Q: What does PBEsol ΔSCF on r2SCAN+rVV10 geometries give for an N atom (in C8H24HfN4; bonded to 2 C and Hf, and to Si of the surface) of reacted Hf(NMe2)4 (turned into C8H24ClHfN4 (with Cl from the slab, on Si)) on (100)-oriented Si₀.₅Ge₀.₅ in the 2×1 dimer reconstruction with one chemisorbed Cl at every dimer atom (0.82 nm⁻² coverage) (remark: not checked against measurements; one random arrangement of the alloy; other products may be lower)?
A: The N 1s BE shift from N attached to 2 C and one Hf in TDMAHf vapor is 1.36 eV.

Q: What does B3LYP-D4/C-PCM give for the breaking of the Hf-O bond in a cluster model of HfO₂, Hf(OH)F₂-OHf(OH)₃, by HF with H₃O⁺ participation in the aqueous phase (3 additional explicit water molecules, 1 M preassociated etchant, incoming ligand binds to the metal first) (remark: this method missed its lab check; the metal has fewer neighbors than in many solids, so may react far more easily than its film; the metal may hold too few waters; ωB97M-V's barriers on metals are below measured ones; forms with a further bridge, which can be much lower, were left out)?
A: The free energy rise between the two structures that determine the ωB97M-V barrier (25 °C) is 63.0 kJ mol⁻¹.

Q: What does optB88-vdW//rev-vdW-DF2 give for the elementary step CH₃OH* → CH₃* + OH* on Ir(111) at an O precoverage of 9.7 nm⁻² (supercell area of 1.03 nm²) (remark: not checked against measurements; the layer rearranges into a higher form than its reference, and a lower one may exist; the search may have missed a lower arrangement of the layer)?
A: The ΔE of reaction with adsorbates at infinite separation is 0.74 eV.

Task: estimate the DFT-PBEsol result for Co (space group P63/mmc) (in hydrostatic tension).
Answer: total magnetic moment of the 2-atom cell at 0% mean linear strain 3.14 μ_B, total magnetic moment of the 2-atom cell at 0.8% mean linear strain 3.18 μ_B, total magnetic moment of the 2-atom cell at 2% mean linear strain 3.23 μ_B, total magnetic moment of the 2-atom cell at 4% mean linear strain 3.32 μ_B and total magnetic moment of the 2-atom cell at 6% mean linear strain 3.4 μ_B

Q: What does ωB97M-V/SMD//B3LYP-D4 give for the first transition state in the aqueous cleavage of the Si-O bond of Si(NH2)2(OH)-OSiH3 (a cluster model of silicon oxynitride) by HF with HCl (3 further explicit waters, etchant at 1 mol/L, its parts already together, associative path; at this point: Si-F forms and H transfer)?
A: The Si-O WBO (bond to leaving group) is 0.72, the IAO partial charge of the central Si is 1.86 e, the intrinsic atomic orbital (IAO) charge of the departing oxygen is -1.01 e and the forming-bond Si–F Wiberg index is 0.15.

Task: estimate the DFT (LDA) result for a perovskite SrHfO₃ supercell of 8 formula units with 2 Hf replaced by Er and 1 O removed (lowest-energy configuration found, zero stress, space group Pm, pseudocubic axes with a ≤ b ≤ c) (remark: not checked against measurements; includes local shifts around the defects).
Answer: mean polar displacement Δ_Hf along a 0.000 angstrom, avg. Hf polar shift ∥ b 0.025 angstrom, mean polar displacement Δ_Hf along c 0.028 angstrom and P_ion (formal charges) 3.3 μC/cm2

Task: estimate the PBEsol ΔSCF on r2SCAN geometries result for a Mo atom (bonded to 1 O at 2.23 Å, 9 Mo at 2.65 to 3.32 Å and 1 Al at 2.71 Å; bonded to the added Al; in the electrode's outer plane) at Al on Mo's site (in the electrode's outer plane) in a stack of monoclinic HfO2(010) between Mo(110) electrodes (remark: atoms' shifts narrowly missed their lab check; one small model of the interface).
Answer: Mo 3d core-level shift (CLS) referenced to the same atom in the defect-free cell -0.15 eV, initial-state term of ΔEB(Mo 3d) relative to the same atom in the defect-free model -0.16 eV and final-state relaxation contribution to the Mo 3d BE shift vs. the same atom with no defect 0.01 eV

Task: estimate the rev-vdW-DF2 result for an adjacent Nb-on-W and C-on-Se substitution pair in suspended monolayer 2H-WSe₂ (remark: such values missed their lab check).
Answer: (+1/0) defect level above the top of the valence band -0.23 eV, donor ionization energy (+1/0) 1.83 eV, (+1/0) charge transition level relative to the vacuum level -5.54 eV, acceptor ionization energy (0/-1) 0.50 eV, (0/-1) defect level below the bottom of the conduction band 1.09 eV and (0/-1) charge transition level relative to the vacuum level -4.81 eV